Simulation summary

At the PBEsol on r2SCAN geometries level, solute Mo atoms in cubic trinickel silicide (Pm-3m) (Δμi ≤ 0 and vacancy E_f ≥ 0 as the only bounds on the rich limits, no limits from other compounds) (remark: the same calculation in r2SCAN missed its lab check; this route is in doubt) shows an equilibrium Ea for Ni-vacancy-assisted diffusion from the ground-state site, Ni-rich of 4.26 eV and an equilibrium activation energy for diffusion by the Ni vacancy mechanism, relative to its most stable site (Si-rich limit) of 1.79 eV. According to r2SCAN, solute Be atoms in orthorhombic dinickel silicide (Pnma) (Δμi ≤ 0 and vacancy E_f ≥ 0 as the only bounds on the rich limits, no limits from other compounds) (remark: this method missed its lab check) has an equilibrium Ea for Ni-vacancy-assisted diffusion from the ground-state site, Ni-rich of 4.19 eV and an equilibrium activation energy for diffusion by the Ni vacancy mechanism, relative to its most stable site (Si-rich limit) of 1.45 eV.